Simulation summary

cubic Ra₂CaWO₆(110) in Fm3̄m, 6.0 Å thick layer / PBEsol / EA 2.35 eV
monoclinic AuPS₂ in Pm, two-dimensional (2D) nanosheet, thickness of 2 layers / MS-PBEl (remark: doubtful) / EA 3.69 eV
Al4PAs2Sb in I-42m, (100) surface, 5.7 Å film / SG4 / EA 4.73 eV
monoclinic zirconium dioxide (ZrO₂) in C2/m, (010)-oriented surface, 16.3 Å thick layer / HISS+SOC / EA 1.92 eV [measured: ZrO2 (phase not stated): electron affinity 2.5 eV]